Calculated properties

- isolated Al adatom on an unsupported 1T-HfSe₂ monolayer: r2SCAN+rVV10 + SOC (remark: a shallow level, mostly set by the cell's size; depends on the cell's size; such values missed their lab check) (+1/0) donor level above the valence band 0.58 eV, (+1/0) donor level below the conduction band 0.21 eV, absolute (+1/0) transition level (vacuum level = 0) -5.14 eV
- B-Ta₂O₅, rhenium-on-tantalum substitution: r2SCAN with HSE06 band edges (remark: spin-orbit coupling matters here, and is left out; less sure for a partly filled d or f shell; a charge may not be stable; the host's gap is unsure) (-2/-3) triple acceptor level above the valence band 4.39 eV, (-2/-3) triple acceptor level below the conduction band 0.35 eV
- anatase (TiO₂), boron-on-oxygen substitution: HSE06 + a hydrogenic model with r2SCAN's band mass (remark: an unsure finite-size correction; the host's gap is unsure) (+5/+4) transition level above the valence band 3.57 eV, (+5/+4) transition level below the conduction band 0.11 eV
- A-La₂O₃, complex of a fluorine-on-oxygen substitution and a vacancy on the lanthanum sublattice, most stable geometry for each charge state: DD-r2SCAN (remark: not checked against measurements) (-2/-3) triple acceptor level above the valence band 5.74 eV, pressure derivative of the (-2/-3) level position above the valence-band maximum 10 meV/GPa, linear pressure coefficient of E_CBM − ε(-2/-3) -7 meV/GPa
- beta-Si3N4 [P63/m], As on N's site, on the N site with 3 Si neighbours at a mean 1.74 Å, net spin 1 μB at charge -3 and 0 μB at charge -4: HSE06 (remark: it has rearranged away from the named sites; one charge is never the lowest (negative U); an unsure charge correction) (-3/-4) transition level above the valence band 4.98 eV, (-3/-4) transition level below the conduction band 0.79 eV
- N on O's site in amorphous In-Ga-Zn oxide (In:Ga:Zn = 4:1:1), at an O site originally bonded to In at 2.12 Å, In at 2.15 Å, In at 2.17 Å, In at 2.20 Å: r2SCAN (remark: a learned potential made the glass; not checked against measurements, and a related check on crystals missed; one site in one model) (+1/-1) transition level above the valence band 0.70 eV
- zinc-blende GaAs, ruthenium-on-gallium substitution, μ_tot(q = +1) = 0 μB, μ_tot(q = 0) = 1 μB: r2SCAN (remark: this method missed its lab check) (+1/0) donor level above the valence band 0.50 eV, (+1/0) donor level below the conduction band 0.46 eV
- 4H-SiC [P6₃mc], titanium interstitial, μ_tot(q = +1) = 3 μB, μ_tot(q = 0) = 2 μB: r2SCAN (remark: the spin is unsure; this method missed its lab check) (+1/0) donor level above the valence band 2.31 eV, (+1/0) donor level below the conduction band 0.30 eV
- rutile GeO₂, complex of a fluorine-on-oxygen substitution and a vacancy on the oxygen sublattice, most stable geometry for each charge state: HSE06 (remark: the pair may not be bound; its two charges lie on unlike sites or axes; not checked against measurements) (+3/+1) transition level above the valence band 2.17 eV, pressure derivative of the (+3/+1) level position above the valence-band maximum -8 meV/GPa, linear pressure coefficient of E_CBM − ε(+3/+1) 60 meV/GPa
- m-HfO₂, boron-on-hafnium substitution, μ_tot(q = +1) = 2 μB, μ_tot(q = 0) = 1 μB: HISS (remark: it has rearranged away from the named sites; the same atoms are lower as another defect; the host itself traps this carrier about as well; this method missed its lab check) (+1/0) donor level above the valence band 1.00 eV, (+1/0) donor level below the conduction band 5.58 eV
- cubic diamond (C), substitutional niobium, most stable geometry for each charge state: r2SCAN (0/-1) acceptor level above the valence band 3.08 eV, pressure derivative of the (0/-1) level position above the valence-band maximum 2 meV/GPa, linear pressure coefficient of E_CBM − ε(0/-1) 3 meV/GPa
- alpha-Al₂O₃, tin-on-aluminum substitution: HSE06 (remark: the host's gap may be too narrow; this method missed its lab check) (+1/-1) transition level above the valence band 5.82 eV, (+1/-1) transition level below the conduction band 2.29 eV
- ferroelectric LiNbO3 [R3c], Sb on Li's site: HSE06 (remark: the host's gap is unsure) (+4/+2) transition level above the valence band 3.42 eV, (+4/+2) transition level below the conduction band 1.81 eV
- HfZrO4 [Pc], W on Hf's site next to interstitial O, an ordered alloy, in its lowest form at each charge: DD-r2SCAN (remark: not checked against measurements) (+2/0) transition level above the valence band 2.18 eV, pressure derivative of the (+2/0) level position above the valence-band maximum 10 meV/GPa, linear pressure coefficient of E_CBM − ε(+2/0) 4 meV/GPa
- diamond cubic Si [Fd-3m], interstitial Y, net spin 1 μB at charge +2 and 2 μB at charge +1: r2SCAN (remark: the spin is unsure; this method missed its lab check) (+2/+1) double donor level above the valence band 0.32 eV, (+2/+1) double donor level below the conduction band 0.45 eV
- C on S's site beside C on S's site in the same plane in free-standing monolayer 2H-MoS2: rev-vdW-DF2 (remark: such values missed their lab check) (-1/-2) double acceptor level above the valence band 2.38 eV, (-1/-2) double acceptor level below the conduction band -0.66 eV, absolute (-1/-2) transition level (vacuum level = 0) -3.78 eV
- B4 ZnO, potassium-on-zinc substitution, μ_tot(q = 0) = 1 μB, μ_tot(q = -1) = 0 μB: DD-r2SCAN (0/-1) acceptor level above the valence band 0.86 eV, (0/-1) acceptor level below the conduction band 2.49 eV
- substitutional Te on the S site in freestanding 1T-SnS₂ monolayer: dielectric-dependent range-separated hybrid r2SCAN (remark: one charge is never the lowest in HSE06 (negative U); such values missed their lab check) (+2/+1) double donor level above the valence band 0.87 eV, (+2/+1) double donor level below the conduction band 2.71 eV, absolute (+2/+1) transition level (vacuum level = 0) -7.15 eV, (+1/0) donor level above the valence band 0.79 eV, (+1/0) donor level below the conduction band 2.80 eV, absolute (+1/0) transition level (vacuum level = 0) -7.24 eV
- ferroelectric TaLiO₃, molybdenum-on-tantalum substitution: G0W0 from r2SCAN + r2SCAN relaxation energies (remark: less sure for a partly filled d or f shell; a charge may not be stable; the host's gap is unsure; not converged with the cell's size; not checked against measurements) (+1/0) donor level above the valence band 3.58 eV
- lead atom replacing indium in a free-standing InSe monolayer: HSE06 (remark: such values missed their lab check) (+1/0) donor level above the valence band 1.25 eV, (+1/0) donor level below the conduction band 1.01 eV, absolute (+1/0) transition level (vacuum level = 0) -5.18 eV, (0/-1) acceptor level above the valence band 1.79 eV, (0/-1) acceptor level below the conduction band 0.48 eV, absolute (0/-1) transition level (vacuum level = 0) -4.64 eV
- Sn_Se in free-standing puckered monolayer SnSe: r2SCAN+rVV10 (remark: one charge is never the lowest in HSE06 (negative U); such values missed their lab check) (+1/0) donor level above the valence band 0.19 eV, (+1/0) donor level below the conduction band 1.20 eV, absolute (+1/0) transition level (vacuum level = 0) -4.46 eV
- Se_W defect in freestanding single-layer 2H-WSe₂ at −2% biaxial strain: r2SCAN+rVV10 (remark: an unsure charge correction; such values missed their lab check) (-1/-2) double acceptor level above the valence band 2.17 eV, (-1/-2) double acceptor level below the conduction band -0.40 eV, absolute (-1/-2) transition level (vacuum level = 0) -3.10 eV
- wurtzite GaN [P63mc], vacancy of N, in its lowest form at each charge: HSE06 (remark: not checked against measurements) (+1/0) donor level above the valence band 3.14 eV, pressure derivative of the (+1/0) level position above the valence-band maximum -4 meV/GPa, linear pressure coefficient of E_CBM − ε(+1/0) 43 meV/GPa
- cubic GaP, complex of a nitrogen-on-phosphorus substitution and a vacancy on the phosphorus sublattice, most stable geometry for each charge state: HSE06 (remark: not checked against measurements) (+3/+1) transition level above the valence band 0.23 eV, pressure derivative of the (+3/+1) level position above the valence-band maximum -85 meV/GPa, linear pressure coefficient of E_CBM − ε(+3/+1) 65 meV/GPa
- zinc-blende AlAs, tin-on-arsenic substitution: DD-RSH-CAM (remark: this method missed its lab check) (+1/0) donor level above the valence band 0.41 eV, (+1/0) donor level below the conduction band 1.83 eV, (0/-1) acceptor level above the valence band 0.93 eV, (0/-1) acceptor level below the conduction band 1.30 eV
- amorphous Si₃N₄ with one added Ni atom, averaged over cells with only the lowest-energy site of each counted: PBEsol on r2SCAN geometries (remark: not checked against measurements; a learned potential made the glass; the guest binds to a flaw of the glass in some cells) (+2/+1) double donor level above the valence band 0.09 eV
- chromium substituting for tungsten next to one hydrogen adatom in free-standing monolayer 2H-WS₂: dielectric-dependent range-separated hybrid r2SCAN (remark: such values missed their lab check) (+1/0) donor level above the valence band 0.54 eV, (+1/0) donor level below the conduction band 2.39 eV, absolute (+1/0) transition level (vacuum level = 0) -5.89 eV, (0/-1) acceptor level above the valence band 2.12 eV, (0/-1) acceptor level below the conduction band 0.80 eV, absolute (0/-1) transition level (vacuum level = 0) -4.31 eV
- Al7BN8 [Cm], Y on Al's site, an ordered alloy, on the 4b site with 4 N neighbours at a mean 1.90 Å: HSE06 (remark: the carriers may be the host's own; the host's gap may be too narrow) (+2/0) transition level above the valence band 1.21 eV, (+2/0) transition level below the conduction band 3.84 eV, (0/-2) transition level above the valence band 4.47 eV, (0/-2) transition level below the conduction band 0.59 eV
- monoclinic indium gallium zinc oxide (InGaZnO₄) [P2/m], vacancy on the oxygen sublattice, ordered-cation cell, O site, neighbours 3 In + 1 Zn, d_avg = 2.12 Å, M = 0 μB (q = +2), M = 1 μB (q = +1), metastable at q = +2: DD-r2SCAN (remark: one charge is never the lowest (negative U)) (+2/+1) double donor level above the valence band 3.19 eV, (+2/+1) double donor level below the conduction band 0.89 eV
- monoclinic As₂Se₃ [C2/m], germanium-on-arsenic substitution, Wyckoff position 4i, 6-fold coordinated by Se, average bond length 2.68 Å: r2SCAN+rVV10 with HSE06 band edges (remark: a charge may not be stable; this method missed its lab check) (+1/0) donor level above the valence band 0.35 eV, (+1/0) donor level below the conduction band 0.71 eV, (0/-1) acceptor level above the valence band 0.50 eV, (0/-1) acceptor level below the conduction band 0.56 eV
- free-standing 2H-MoSe₂ monolayer with an adsorbed Au atom: dielectric-dependent range-separated hybrid r2SCAN (remark: such values missed their lab check) (+1/0) donor level above the valence band 0.56 eV, (+1/0) donor level below the conduction band 1.87 eV, absolute (+1/0) transition level (vacuum level = 0) -5.42 eV, (0/-1) acceptor level above the valence band 1.87 eV, (0/-1) acceptor level below the conduction band 0.57 eV, absolute (0/-1) transition level (vacuum level = 0) -4.12 eV
- interstitial Cd atom in amorphous hydrogenated silicon nitride, a-SiN:H, containing 20 at.% H, averaged over cells with only the lowest-energy site of each counted: r2SCAN (remark: not checked against measurements; the glass is a bond-switching model) (+2/0) transition level above the valence band 1.47 eV